DFT results

Crystal  Symmetry  System  Method  Remark  ⁶⁹Ga A-tensor eigenvalue of least magnitude [MHz]  Gallium-69 hyperfine parameter along the principal axis of second-strongest coupling [MHz]  Largest-magnitude principal value of the ⁶⁹Ga hyperfine tensor [MHz]
wurtzite gallium nitride  -  complex formed by a Zn-on-Ga substitution and a Zn-on-Ga substitution, charge -1, spin 1/2, about Cs symmetry, nucleus: Ga with 4 N at 1.92 to 1.95 Å, 3.7 Å from the atom with the most spin, mean of 2 alike  HSE06  the isotropic part lacks core polarization  -16.7  -17.5  -18.0
β-gallium oxide  -  Se-on-O substitution, charge +3, spin 1/2, on the O site with 3 Ga at a mean 1.91 Å, about C1 symmetry, nucleus: Ga with 5 O at 1.89 to 2.03 Å and 1 Se at 2.63 Å, 2.63 Å from the atom with the most spin  HSE06  this charge is never the stable one; the isotropic part lacks core polarization  -16.7  -36.6  -37.6
zinc-blende GaAs  F-43m  Ir on Ga's site, charge +1, spin 1/2, about C3v symmetry, nucleus: Ga with 4 As at 2.44 to 2.48 Å, 4.08 Å from the atom with the most spin, mean of 3 alike  HSE06  sensitive to the k-mesh; rough, as it's sensitive to the k-mesh; the isotropic part lacks core polarization  119  121  147
3C-gallium phosphide  -  Ga-on-P antisite, charge -1, spin 1/2, about Cs symmetry, nucleus: Ga with 4 P at 2.36 Å, 6.01 Å from the atom with the most spin, mean of 2 alike  HSE06  the isotropic part lacks core polarization  42.1  43.0  59.4